* Pca2₁ ZrO2 with Ca on 6.25% and Ta on 12.5% of the cation sites, cell and ions relaxed to zero stress, single Zr26Ta4Ca2O64 SQS cell, single-domain state, 1 along the long axis, 3 along P measured from the fluorite phase: HSE06 hybrid DFT (remark: not checked against measurements) elastic modulus C44 82 GPa, elastic modulus C55 69 GPa, elastic modulus C66 109 GPa
* HfO2:Tb (Pca2₁, 18.8% cation-site substitution, 4.69% of O sites vacant for charge balance), cell and ions relaxed to zero stress, single Hf26Tb6O61 SQS cell, single-domain state, 1 along the long axis, 3 along P measured from the fluorite phase: r2SCAN meta-GGA (remark: not checked against measurements; the polar phase is strongly distorted) elastic modulus C44 74 GPa, elastic modulus C55 62 GPa, elastic modulus C66 80 GPa
* polar o-HfO2 co-doped with cation-site Y (6.25%) and anion-site H (3.12%), cell and ions relaxed to zero stress, single Hf30Y2O62H2 SQS cell, single-domain state, 1 along the long axis, 3 along P measured from the fluorite phase: DFT (PBEsol) (remark: not checked against measurements) elastic modulus C44 87 GPa, elastic modulus C55 85 GPa, elastic modulus C66 123 GPa
* Pca2₁ ZrO2 with Mg on 6.25% and Mo on 6.25% of the cation sites, cell and ions relaxed to zero stress, single Zr28Mg2Mo2O64 SQS cell, single-domain state, 1 along the long axis, 3 along P measured from the fluorite phase: r2SCAN+rVV10 (remark: not checked against measurements) elastic modulus C44 80 GPa, elastic modulus C55 75 GPa, elastic modulus C66 109 GPa
* polar o-ZrO2 co-doped with cation-site Sc (6.25%) and anion-site H (3.12%), cell and ions relaxed to zero stress, single Zr30Sc2O62H2 SQS cell, single-domain state, 1 along the long axis, 3 along P measured from the fluorite phase: DFT (PBEsol) (remark: not checked against measurements) elastic modulus C44 78 GPa, elastic modulus C55 81 GPa, elastic modulus C66 114 GPa
* polar orthorhombic (Pca21) Hf0.5Zr0.5O2 with C on 1.56% of the anion sites and compensating vacancies on 1.56% of the O sites, stress-free, one quasi-random Hf16Zr16CO62 cell, single domain, axis 1 the long one and 3 along the polarization as counted from fluorite: DFT (PBEsol) (remark: not checked against measurements) elastic modulus C44 78 GPa, elastic modulus C55 77 GPa, elastic modulus C66 110 GPa
* polar orthorhombic (Pca21) Hf0.5Zr0.5O2 with Mg on 6.25% of the cation sites and Ta on 12.5% of the cation sites, stress-free, one quasi-random Hf13Zr13Ta4Mg2O64 cell, single domain, axis 1 the long one and 3 along the polarization as counted from fluorite: DFT (PBEsol) (remark: not checked against measurements) elastic modulus C44 81 GPa, elastic modulus C55 80 GPa, elastic modulus C66 118 GPa
* Pca2₁ ZrO2 with Sr on 6.25% and Nb on 12.5% of the cation sites, cell and ions relaxed to zero stress, single Zr26Nb4Sr2O64 SQS cell, single-domain state, 1 along the long axis, 3 along P measured from the fluorite phase: r2SCAN meta-GGA (remark: not checked against measurements) elastic modulus C44 72 GPa, elastic modulus C55 59 GPa, elastic modulus C66 93 GPa
* Pca2₁ Hf0.5Zr0.5O2 with Mg on 3.12% and Ta on 6.25% of the cation sites, cell and ions relaxed to zero stress, single Zr15Hf14Ta2MgO64 SQS cell, single-domain state, 1 along the long axis, 3 along P measured from the fluorite phase: r2SCAN meta-GGA (remark: not checked against measurements) elastic modulus C44 89 GPa, elastic modulus C55 84 GPa, elastic modulus C66 123 GPa
* polar orthorhombic (Pca21) HfO2 with Mg on 3.12% of the cation sites and Ta on 6.25% of the cation sites, stress-free, one quasi-random Hf29Ta2MgO64 cell, single domain, axis 1 the long one and 3 along the polarization as counted from fluorite: r2SCAN+rVV10 (remark: not checked against measurements) elastic modulus C44 96 GPa, elastic modulus C55 96 GPa, elastic modulus C66 137 GPa
* ZrO2:Sc (Pca2₁, 12.5% cation-site substitution, 3.12% of O sites vacant for charge balance), Zr28Sc4O62 SQS (one configuration), (001) film, in-plane strain -2% biaxial, single domain, long axis labelled 1, polarization axis labelled 3 with its sense taken from the fluorite parent: r2SCAN+rVV10 (remark: not checked against measurements; the polar phase is strongly distorted) elastic modulus C44 62 GPa, elastic modulus C55 55 GPa, elastic modulus C66 98 GPa
* Pca2₁ Hf0.5Zr0.5O2 with La on 3.12% and P on 3.12% of the cation sites, cell and ions relaxed to zero stress, single Hf15Zr15LaPO64 SQS cell, single-domain state, 1 along the long axis, 3 along P measured from the fluorite phase: HSE06 hybrid DFT (remark: not checked against measurements) elastic modulus C44 86 GPa, elastic modulus C55 69 GPa, elastic modulus C66 108 GPa
* ZrO2 (Pca2₁) doped with Sn at 6.25% of the cation sublattice, Zr30Sn2O64 SQS (one configuration), (001) film, in-plane strain +2% biaxial, single domain, long axis labelled 1, polarization axis labelled 3 with its sense taken from the fluorite parent: DFT-LDA (remark: not checked against measurements) elastic modulus C44 81 GPa, elastic modulus C55 70 GPa, elastic modulus C66 104 GPa
* polar orthorhombic (Pca21) ZrO2 with Tm on 6.25% of the cation sites and compensating vacancies on 1.56% of the O sites, stress-free, one quasi-random Zr30Tm2O63 cell, single domain, axis 1 the long one and 3 along the polarization as counted from fluorite: HSE06 hybrid DFT (remark: not checked against measurements) elastic modulus C44 83 GPa, elastic modulus C55 71 GPa, elastic modulus C66 108 GPa